DFT results

| crystal | symmetry | system | functional | remark | result |
|---|---|---|---|---|---|
| post-abstraction complex for Nb(CH$_3$)$_3$Cl$_2$ + H → Nb(CH$_3$)$_3$Cl + HCl (gas phase) | - | S = 1/2 | PBE0-D3(BJ)//ωB97X-D3(BJ) | not checked against measurements | 298 K enthalpy referenced to the isolated reactants -49.1 kJ mol⁻¹ |
| gaseous V(SiMe3)4 | - | - | PBE0-D3(BJ) | - | dipole moment μ 2.85 D; HOMO energy, E$_{HOMO}$ -4.88 eV; theoretical H-L gap 2.70 eV; zero-point vibrational correction 1163.3 kJ mol⁻¹; standard molar entropy at 298 K 864 J/(mol K); harmonic wavenumber of the most intense infrared absorption 833 cm-1 |
| monoclinic ZrO2 | P21/c | Nb on Zr's site | DD-RSH-CAM | - | nearest-neighbour distance d$_{NN}$ of Nb (neighbour: O), charge +1 1.91 Å; displacement of Nb from the lattice site in charge state +1 0.04 Å; nearest-neighbour distance d$_{NN}$ of Nb (neighbour: O), charge 0 2.00 Å; displacement of Nb from the lattice site in charge state 0 0.03 Å; nearest-neighbour distance d$_{NN}$ of Nb (neighbour: O), charge -1 2.11 Å; displacement of Nb from the lattice site in charge state -1 0.05 Å |
| vacancy-compensated K-doped Pca2₁ ZrO$_2$, K on 6.25% of cation sites and vacancies on 4.69% of O sites | - | zero stress, single Zr$_{30}$K$_2$O$_{61}$ SQS, single domain, axis 1 ∥ long axis, axis 3 ∥ P (fluorite reference) | PBEsol | not checked against measurements; a more distorted form of the stress-free polar phase is lower | piezoelectric charge constant d33 -1.9 pm/V; piezoelectric charge constant d31 -1.2 pm/V; piezoelectric charge constant d32 -4.8 pm/V; piezoelectric charge constant d15 -2.8 pm/V; piezoelectric charge constant d24 7.3 pm/V; film piezoelectric modulus d33,f under substrate clamping, along c -3.98 pm/V |
| α-In$_2$Se$_3$-type Ga$_2$S$_3$ monolayer | - | biaxial strain ε = -2%, uniform polarization switching, fixed cell | r²SCAN | not checked against measurements | switching barrier 112.93 meV per 5-atom cell |
| α-quartz silicon dioxide | P3$_2$21, no. 154 | complex formed by F at the O position and a vacant Si site, charge -3, atom: Si with 1 F at 1.58 Å and 3 O at 1.61 to 1.63 Å, 1.6 Å from the defect | HSE06 ΔSCF on r²SCAN geometries | such values missed their lab check; an unsure alignment; the frozen core may make Si's shifts 10 to 20% too large | Si 2p core-electron binding energy shift (ΔCEBE) relative to the pristine lattice -1.39 eV |
| wz-GaN:Sc (33.3 at.% of cations) with Sc in unbroken [0001] columns | - | supercell of Ga$_{32}$Sc$_{16}$N$_{48}$, σ$_{ij}$ = 0 for all components | r²SCAN+rVV10 | not checked against measurements | c-axis longitudinal speed of sound under open-circuit conditions 7.33 km s⁻¹ |
| C | Fd-3m | in shear on (111) along [11-2], other stresses relaxed | PBEsol | - | Cauchy shear stress τ under 1.4% shear deformation 6.87 GPa; Cauchy shear stress τ under 3.5% shear deformation 16.8 GPa; Cauchy shear stress τ under 7% shear deformation 32.5 GPa; Cauchy shear stress τ under 10.5% shear deformation 46.7 GPa; Cauchy shear stress τ under 14% shear deformation 59.3 GPa; Cauchy shear stress τ under 17.5% shear deformation 70.3 GPa |
| amorphous oxide with a metal composition of In:Ga:Zn = 1:3:6 | - | Ga atom (neighbours O at 1.82, 1.83 and 1.91 Å; H at 1.60 Å; nearest metal Zn at 2.97 Å; 1.6 Å from the defect) at interstitial H (charge -1; as H on metal; nearest metals Ga at 1.6 Å, Zn at 2.0 Å, Zn at 2.1 Å, Zn at 3.2 Å and Zn at 3.3 Å) | r²SCAN | not checked against measurements; a learned potential made the glass; usually not the lowest form at this charge; without the cell's charged background, about 0.2 eV higher per unit of positive charge; with the core hole its sign may differ | initial-state chemical shift of the Ga 1s binding energy from its mean in the defect-free film 0.06 eV; initial-state ΔBE(Ga 1s) vs. the same atom without the defect -0.40 eV |
| ruthenium aluminide | Pm-3m, no. 221 | step running parallel to [010] on Al-terminated (100) terraces, unreconstructed, one layer high, from the vicinal (301) surface with terraces 8.9 Å wide, second lowest-energy edge termination in PBEsol at midway chemical potentials, whose least coordinated atom is Al with 8 neighbours, with 0.5 fewer Al atoms per period than the crystal and its terraces would have | PBEsol | - | relaxation-induced lowering of the step energy E$_{step}$ per repeat unit along the edge -212 meV; excess broken bonds over the flat terrace per repeat unit of the step edge (bond length ≤ 3.09 Å) 2; unit cell length along the step edge 2.98 Å; height difference between adjacent terraces 2.98 Å |
| net deposition reaction 2Ru(CO)$_5$(g) + 6SiH$_2$I$_2$(g) = Ru$_2$Si$_3$(s) + 3SiI$_4$(g) + 10CO(g) + 6H$_2$(g) | - | - | ωB97M-V with measured sublimation enthalpies and rev-vdW-DF2's formation energy of the solid | this method missed its lab check | enthalpy of reaction at 298 K -0.46 eV |
| clean AlAs(110) surface | - | reaction Sn (adatom) + Al (top layer) → Sn (top layer) + Al (adatom) (an adatom's exchange into the top layer), cell cross-section 1.36 nm² parallel to the surface | r²SCAN+rVV10 | not checked against measurements | ΔE$_{rxn}$ 0.65 eV |
| free pair of neutral oxygen and xenon atoms | - | lowest state found, referenced to the free atoms | scalar-relativistic r²SCAN | not checked against measurements | V(r = 1.8 Å) 0.473 eV; V(r = 2 Å) 0.434 eV; V(r = 2.2 Å) 0.435 eV; V(r = 2.4 Å) 0.127 eV; V(r = 2.6 Å) -0.002 eV; V(r = 2.8 Å) -0.046 eV |
| the reaction AlH(CH3)2* → AlH(CH3)* + CH3* on Al-terminated θ-CuAl2(001) precovered with 21.9 Cu per nm² | - | 1.46 nm² cell | RPBE//rev-vdW-DF2 | this method puts whole depositions too far uphill; the surface itself rearranges; the layer rearranges into a lower form than its reference; it may split as it lands; a bond is so stretched that an adsorbate may be little more than its pieces; an adsorbed state may be short-lived; the layer has a lower arrangement that the search missed; the layer is metastable | surface reaction energy ΔE, each adsorbate in its own cell 0.92 eV |
| dissociative electron attachment to gas-phase SbH$_2$F yielding SbHF⁻ + H | - | - | r²SCAN-D4//ωB97X-D3(BJ) | not checked against measurements | thermochemical threshold at 0 K 1.37 eV |
| Si-O scission by HF(aq) in Si(OH)$_3$-OHf(OH)$_3$ (Hf silicate cluster) | - | extra explicit waters: 3, etchant: 1 M, mechanism: associative, path: alternative to the lowest found | ωB97M-V/SMD//B3LYP-D4 | this method missed its lab check; the metal has fewer neighbors than in many solids, so may react far more easily than its film; the metal may hold too few waters; forms with a further bridge, which can be much lower, were left out | maximum Gibbs energy rise from the reactants or any minimum to a later transition state at 25 °C 65.1 kJ mol⁻¹ |
| zircon-type hafnium orthosilicate | - | oxygen divacancy, energetically preferred configuration in each charge state | HSE06 | an unsure charge correction; not checked against measurements | relaxation volume in charge state +4 with the Fermi level at the valence band maximum 5.4 Å3; relaxation volume in charge state +4 with the Fermi level at the conduction band minimum 21.2 Å3 |
| excess In atom in non-crystalline Al$_3$O$_3$N | - | q = +3, E$_F$ = E$_g$/2 above the VBM, average of the lowest-energy sites of all cells | DD-PBE0 on r²SCAN geometries | not checked against measurements; a learned potential made the glass | incorporation energy relative to an isolated In atom -0.88 eV |
| Al(CH$_3$)Cl(a) → Al(CH$_3$)(a) + Cl(a) on the Ru(0001) facet | - | - | rev-vdW-DF2 | - | Al–Cl distance in the transition state, breaking bond 2.48 Å; transition-state imaginary-mode wavenumber with immobile slab atoms, sign dropped 52 cm-1; net atomic Bader charges summed over the adsorbate in the transition state 0.58 e; change in forward activation energy on including zero-point energy -0.01 eV |
| gas-phase ion-pair formation e⁻ + Mo(NtBu)F2 → Mo(NtBu)F⁺ + F⁻ + e⁻ | - | - | r²SCAN-D4//ωB97X-D3(BJ) | not checked against measurements | thermochemical threshold at 0 K 9.52 eV |
| Ni(110)/w-AlN(0001)/Ni(110) capacitor in short circuit | - | 8-cation-layer film, fcc Ni electrodes strained to the film's lattice, monodomain, sharp interfaces | RPBE on r²SCAN+rVV10 geometries | the same calculation in r2SCAN+rVV10 missed its lab check; includes any change in the interface's bonding | change in electron Schottky barrier height on polarization reversal (P away from minus toward the electrode) 0.55 eV |
| CHNH* dissociation into HCN* and H* on the Si-terminated C49-TiSi$_2$(021) surface (a < c < b) | - | - | harmonic transition-state theory on rev-vdW-DF2 | this method missed its lab check on barriers | log10 of the forward rate constant in s⁻¹ at 200 °C 6.0; log10 of the forward rate constant in s⁻¹ at 300 °C 7.2; log10 of the forward rate constant in s⁻¹ at 400 °C 8.0; log₁₀(k_−1/s⁻¹), reverse step, per site with θ = 1 for each reacting adsorbate, T = 300 °C 4.4 |
| CCHCCHCO* dissociation into CHCCHC* and CO* on Rh(111) | - | - | harmonic transition-state theory on RPBE//rev-vdW-DF2 | - | log10 of the forward rate constant in s⁻¹ at 200 °C 8.2; log10 of the forward rate constant in s⁻¹ at 300 °C 9.2; log10 of the forward rate constant in s⁻¹ at 400 °C 10.0; log₁₀(k_−1/s⁻¹), reverse step, per site with θ = 1 for each reacting adsorbate, T = 300 °C 1.3 |
| ClF$_3$ adsorbed on Si(100)-(2×1) with one NH$_2$ and one H per dimer, all NH$_2$ on the same side of the row | - | coverage 0.85 per nm², reacted: split into Cl (on Si) and 3 × F (on Si), 3 Cl-F bonds opened | HSE06-D3//r²SCAN+rVV10 | not checked against measurements; other products may be lower | energy change on reactive adsorption of the gas-phase molecule (negative if exothermic) -11.00 eV |
| zinc-blende gallium(III) arsenide | - | Sn at the Ga position, μ$_i$ = μ$_i$(pure element) for every species | rev-vdW-DF2 with HSE06 band edges | not checked against measurements | formation energy with the Fermi level at midgap 0.97 eV; q minimizing the formation energy E$_f$(q) at E$_F$ = E$_g$/2 above the VBM 1 e |
| formation of Al(CH$_3$CH(CH$_2$)CH$_3$)* and Me-amd* from the adsorbed Al(CH$_3$CH(CH$_2$)CH$_3$)(Me-amd) complex on aluminum/scandium-terminated Al$_3$Sc(111) | - | Me-amd: N,N'-dimethylacetamidinate | optB88-vdW//rev-vdW-DF2 | this method puts whole depositions too far uphill | surface reaction energy ΔE, each adsorbate in its own cell 0.07 eV |
| the aqueous cleavage of the Si-O bond of Si(NHSiH3)(OSiH3)(OH)-OSiH3 (a cluster model of silicon oxynitride) by F⁻ | - | 3 further explicit waters, etchant at 1 mol/L, associative path | LC-ωPBE-D3(BJ)/SMD//B3LYP-D4 | this method missed its lab check; the change with temperature is unreliable | log10 of the per-bond transition state theory rate in s⁻¹ at 80 °C in 1 M etchant -0.5 |
| five-coordinate site of ScF$_3$(100) | - | reaction Sc* + 3 F* + 3 HI(g) → Sc vacancy + ScI3(g) + 3 HF(g) at a top Sc atom (originally bonded to 5 F), simulation cell with a 1.62 nm² cross-section parallel to the surface | ωB97M-V//r²SCAN+rVV10 | r2SCAN+rVV10 missed its lab check on which materials etch; the vacancy's form may be peculiar to r2SCAN+rVV10 | overall energy of reaction per atom etched 6.19 eV |
| Si-site S at the symmetric tilt grain boundary with (103) boundary plane and [010] tilt axis in C11b MoSi$_2$ | - | one solute per 0.99 nm² of boundary area | PBEsol | not checked against measurements | energy of the solute at its most stable segregation site minus that on a substitutional site in bulk MoSi$_2$ -0.35 eV |
| clean GaN(10-10) | - | reaction Be (adatom) + Ga (top layer) → Be (top layer) + Ga (adatom) (an adatom's exchange into the top layer), 1.32 nm² cell | transition-state theory on rev-vdW-DF2//r²SCAN+rVV10 | not checked against measurements | log10 of the rate constant in s⁻¹ at 700 °C 10.8; log10 of the rate constant in s⁻¹ at 900 °C 11.2; log10 of the rate constant in s⁻¹ at 1100 °C 11.5 |
| the gas-phase dissociative ionization e⁻ + TiHCl2 → TiHCl + Cl⁺ + 2 e⁻ | - | - | B2GP-PLYP-D3(BJ)//ωB97X-D3(BJ) | not checked against measurements | thermochemical threshold at 0 K 17.54 eV |
| W(110) (clean surface) | - | (cyclopentadienyl)tris(dimethylamido)hafnium adsorbed on a full inhibitor layer of 2,2,6,6-tetramethyl-3,5-heptanedione (enol) (bound by Hthd → C11H19O2* + ½ H2; 1.3 per nm²), less one molecule per cell,, A = 1.48 nm², P = 10 Pa | transition-state theory on optB88-vdW//r²SCAN+rVV10 | not checked against measurements; with estimated vibrations | log10 of the equilibrium fractional coverage by the intact molecule at 250 °C, ignoring reactions 0.0 |